Within hybrid DFT (HSE06), a substitutional antimony impurity at the cadmium site in wurtzite CdS (P63mc, No. 186) is found to have a d_min(Sb–S), q = +3 of 2.36 Å, a distance of the Sb atom from the lattice site, charge +3 of 0.02 Å, a d_min(Sb–S), q = +2 of 2.51 Å, a distance of the Sb atom from the lattice site, charge +2 of 0.04 Å, a d_min(Sb–S), q = +1 of 2.60 Å and a distance of the Sb atom from the lattice site, charge +1 of 0.07 Å.